First-principles data

compound & space group & theory & result \\
\hline
Ga$_2$Se$_5$ & No. 12 & DD-r2SCANH with spin-orbit coupling & calculated band-gap energy 2.0 eV \\
CuHf$_2$Si$_2$ & No. 12 & Meep, on r2SCAN & ER of the wire-grid polarizer (WGP) at 365 nm 33.7 dB; TM transmittance of the wire-grid polarizer at 365 nm 64 % \\